C$_{6}$H$_{8}$Br$_{2}$N$_{2}$Ni [P2/c, monoclinic], in the unit cell of C$_{6}$H$_{8}$Cl$_{2}$N$_{2}$Ni | SOGGA (remark: doubtful) | directionally averaged hole effective mass (harmonic mean): 2.352 m₀
Br3F [Cmc21] | r2SCAN+D3(BJ) | calculated min. direct gap: 1.884 eV
Mo$_{2}$CrO$_{8}$ [P-3m1, trigonal] | rev-vdW-DF2 | density of electronic states g(E) within roughly 0.4 eV on either side of the Fermi level: 0.295 states/eV per atom | spin polarisation near the Fermi level: 99.58 % | largest local magnetic moment (spin contribution): 1.797 μ_B
Xe [Im-3m, cubic], at a pressure of 3 GPa | HSE06+BSE | E$_{b}$ (lowest direct exciton): 0.692 eV | lowest bright exciton energy: 6.897 eV | n(589 nm) with excitonic effects: 1.839 [expt.: Xe (solid, Fm-3m) at ambient pressure: exciton binding energy = 1 eV (Γ(3/2) exciton series, VUV absorption exciton series), refractive index = 1.443 (at 546.1 nm, solid at the triple point)]
NbRu2Al [P4/mmm], -0.5% biaxial strain in the (100) plane | r²SCAN | c: 6.040 Å | density ρ: 9.220 g cm⁻³ | average nearest-neighbor distance ⟨d$_{NN}$⟩: 2.652 Å | min. Al–1NN distance: 2.642 Å | longest Al bond length in the first coordination shell: 2.642 Å | lattice strain perpendicular to the (100) planes: 0.366 %
CH4N2Se [Pmc21] | HISS | calculated band-gap energy: 4.46 eV
Mn$_{4}$YBaP$_{4}$ [P4/mmm, tetragonal], at a pressure of 3 GPa | PBEsol+SOC | net magnetic moment μ: 0.53 μ_B/atom
CsKIn2F6 [R3] | r²SCAN | mean atomic volume: 19.7 Å³/atom
L10 PtCo [P4/mmm, tetragonal], applied [100]–[001] shear of +2.25% | LDA | calculated band-gap energy: 0.00 eV [expt.: unstrained PtCo (phase not stated): band gap = 0 eV (metallic, no gap)]
In₈PdCe₂ [P4/mmm, tetragonal], at 4 GPa | PBEsol | largest local magnetic moment (spin contribution): 0.403 μ_B
Ni$_{8}$Pd$_{2}$CoMn [P-1, triclinic], ε$_{biax}$ = +1.6% in the (001) plane | PBEsol (remark: doubtful) | density of electronic states g(E) within roughly 0.4 eV on either side of the Fermi level: 1.358 states/eV per atom
C$_{4}$H$_{9}$NSe$_{3}$ [P2$_{1}$2$_{1}$2$_{1}$, orthorhombic] | r2SCAN+D3(BJ) | calculated band-gap energy: 1.23 eV
La$_{3}$Ag$_{4}$SbO$_{4}$S$_{4}$ [I4mm, tetragonal] | PBEsol | m$_{e}$*: 0.67 m₀
delta′-Ti$_{2}$N, +2.25% biaxial strain parallel to (110), zero out-of-plane strain | v2-sregTM | density of electronic states g(E) within roughly 0.2 eV on either side of the Fermi level: 0.434 states/eV per atom
TiCa$_{4}$SiO$_{8}$ [Cmmm, orthorhombic] | B3LYP | calculated min. direct gap: 4.728 eV
ordered Zn$_{0.2}$Cd$_{0.8}$S$_{0.6}$Se$_{0.4}$ [R3m, rhombohedral] | optB88-vdW | m$_{e}$*: 0.10 m₀